Simulation summary

With r²SCAN, we obtain for NbPd6In (space group P4/mmm) a reflectance (λ = 450 nm) of 64 %, a reflectance (λ = 550 nm) of 68 %, a reflectance (λ = 633 nm) of 62 % and a reflectance (λ = 650 nm) of 61 %.